formula; space group; system; method; remark; result; experimental value
Pt5SSe4Te5; P3m1; neutral Cu interstitial, 45 atoms/cell; r2SCAN; -; N(E) within ~0.4 eV of E_F 0.364 states/eV per atom; -
TiV5Cr2; I4/mmm; -; HISS; -; calculated band-gap energy 0.00 eV; -
TaW4MoN6; P3m1; neutral W vacancy (site 4 of 4), 48-atom cell; PBEsol; -; N(E) within ~0.4 eV of E_F 0.582 states/eV per atom; -
MgAg2Cu; I-4m2; (100) surface, 5.9 Å film; EAM (force field); -; surface energy σ 0.86 J/m2; -
intermetallic AuCu2Zn; Pmm2; (110) facet, t_film = 8.7 Å; vdW-DF-C09; doubtful: it includes the strain energy of another functional's geometry; surface energy σ 1.72 J/m2; -
MnPSe4; C2/m; ultrathin sheet, 1-layer-thick film; LDA; -; magnetization M 0.37 μB/atom; -
intermetallic Mg7InSn2; I4/mmm; Bi-on-Sn substitution, 25% Bi doping; HSE06; -; N(E) within ~0.4 eV of E_F 0.254 states/eV per atom; -
Y2ZnMnO6 (yttrium zinc manganese oxide); C2/m; -; optB86b-vdW; -; largest local magnetic moment (spin contribution) 2.670 μB; -
intermetallic Mg3HfNi4; P4/mmm; (110) facet, t_film = 8.7 Å; PBEsol; -; E_vac − E_F 3.96 eV; -
Ge8Si5C3; Cm; P-on-Si substitution (site 1 of 5), substitution level 1/15; HSE06; doubtful: it includes the strain energy of another functional's geometry; substitution energy E_sub 0.28 eV; -
BaY2NiO5; Immm; (100) surface, 7.5 Å film; PBEsol; "not the ground state; doubtful: two programs disagree under PBEsol"; ionisation energy 3.34 eV; -
HfZrPd2Ge2 (hafnium zirconium palladium germanide); Cm; -; PET-OMAD-S (machine-learned potential); -; enthalpy of mixing ΔH_mix from the P63mc end members ZrPdGe and HfPdGe -1.997 meV per atom; -
Sc2Pt3Sn; P-3m1; -; r2SCAN; -; formation energy from the elements -1.09 eV atom⁻¹; -
Mn3GaN (manganese gallium nitride); Pm-3m; -; PBEsol+DMFT; -; "maximum PM-phase persistent d-shell moment 1.278 μB; largest instantaneous d-electron local moment 2.317 μB"; -
Rb2ReI6 (rubidium rhenium iodide); Fm-3m; (111) facet, t_film = 19.4 Å; PBEsol; not the ground state; surface energy σ 0.06 J/m2; -
La4NS3Cl3; P6_3mc; O-on-N substitution, substitution level 1/4; HSE06; -; "calculated largest spacing between adjacent energy levels near the Fermi level 3.932 eV; calculated highest occupied to lowest unoccupied eigenvalue gap 0.000 eV"; -
Ga3NPSb; P3m1; (11-20) facet, t_film = 5.6 Å; r²SCAN+SOC; -; surface energy σ 0.36 J/m2; -
Bi2SeO6; Ccce; (110) facet, t_film = 8.0 Å; LDA; doubtful: it includes the strain energy of another functional's geometry; surface energy σ 0.48 J/m2; -
Pb8S5SeTe2; P2/m; neutral antisite Se on the Pb sublattice (next to 4 S and 2 Te), 32-atom cell, chemical potentials of the pure elements; r2SCAN; -; E_f 2.01 eV; -
Ba3FeBi2O9; P-3m1; -; HSE12s; -; largest local magnetic moment (spin contribution) 4.260 μB; -
Pt7Cu2; P-31m; Mn substituting for Cu, 1 in 6; r2SCAN; -; substitution energy E_sub -1.51 eV; -
intermetallic Hf2Co2In; -; slab model of the (100) surface, ~7 Å thick, indexed on the ordered crystal's axes, outermost Co replaced by Ir; LDA; -; N(E) within ~0.2 eV of E_F 0.766 states/eV per atom; -
intermetallic MgIrRhAl; F-43m; (110) facet, t_film = 8.5 Å; HSE06; -; E_vac − E_F 4.42 eV; -
MgVO3 (magnesium vanadium oxide); Cmcm; Bi-on-Mg substitution, substitution level 1/6; PBEsol; doubtful: the cell isn't fully relaxed; "M_tot per cell 7 μB; largest local magnetic moment (spin contribution) 0.854 μB"; -
ZrMoS2Te2; Cm; ultrathin sheet, layer count 2; MGGAC; -; N(E) within ~0.2 eV of E_F 0.657 states/eV per atom; -
intermetallic Y3Pt2Cd4; C2/m; -; PBEsol; -; N(E) within ~0.4 eV of E_F 0.451 states/eV per atom; -
Ta5Al3C (tantalum aluminum carbide); P-31m; In-on-Al substitution, substitution level 1/18; PBEsol; -; substitution energy E_sub 1.16 eV; -
SiGe; R3; Co-on-Si substitution (site 3 of 4), substitution level 1/24; HSE06; -; "calculated largest spacing between adjacent energy levels near the Fermi level 0.205 eV; calculated highest occupied to lowest unoccupied eigenvalue gap 0.063 eV; M_tot per cell 1 μB; largest local magnetic moment (spin contribution) 1.780 μB"; Si0.5Ge0.5 (alloy, amorphous): optical gap = 1.45 eV (film, hydrogenated a-Si,Ge:H, about 50 at.% Ge, glow discharge, Tauc plot)
intermetallic BaMg2AgZn; I4mm; -; HSE06; -; N(E) within ~0.2 eV of E_F 0.609 states/eV per atom; -
intermetallic MgY5Sc4; P4/mmm; (101) facet, t_film = 10.2 Å; SG4; -; N(E) within ~0.2 eV of E_F 1.777 states/eV per atom; -
HfTa2MoC3 (hafnium tantalum molybdenum carbide); Cm; -; N12; -; N(E) within ~0.4 eV of E_F 0.323 states/eV per atom; -
tetragonal Cr2B; -; Cl-on-B substitution, 12.5% Cl doping; PBEsol+U; -; N(E) within ~0.4 eV of E_F 0.800 states/eV per atom; -